RbCuCoF6 in C2/c
functional: DFT-r2SCAN
net magnetization: 0.00 μ_B/atom

Sr2NbN3 in Cmc21
functional: DFT-r2SCAN
net magnetization: 0.00 μ_B/atom

RbMn3O6 in Cm
functional: DFT-r2SCAN
net magnetization: 0.00 μ_B/atom

calcium orthogermanate in Cmce
functional: DFT-r2SCAN
net magnetization: 0.00 μ_B/atom

NH4PCl4 in P1
functional: r2SCAN+D4
net magnetization: 0.00 μ_B/atom

Rb3GdF6 in P21/c
functional: DFT-PBE
net magnetization: 0.70 μ_B/atom

BaSr2BN3 in P4/mmm
functional: DFT-r2SCAN
net magnetization: 0.00 μ_B/atom

Ca3Mn2FeGe3 in Cmme
functional: DFT-r2SCAN
net magnetization: 0.00 μ_B/atom

Nb2RuB6 in P6/mmm
functional: DFT-r2SCAN
net magnetization: 0.00 μ_B/atom

CsOs2O6 in Fd-3m
functional: DFT-r2SCAN
net magnetization: 0.00 μ_B/atom

PaUV in P63/mmc
functional: DFT-PBE
net magnetization: 0.00 μ_B/atom

NaBeP in P-6m2
functional: r2SCAN+rVV10
net magnetization: 0.00 μ_B/atom

Ca5Mn2O4(OH)8 in P-1
functional: r2SCAN+U+rVV10
net magnetization: 0.00 μ_B/atom

CsGaH4 in F-43m
functional: DFT-r2SCAN
net magnetization: 0.00 μ_B/atom

ThNiAl2Si in I4mm
functional: DFT-r2SCAN
net magnetization: 0.00 μ_B/atom

UZrTa2N4 in P-3m1
functional: DFT-r2SCAN
net magnetization: 0.25 μ_B/atom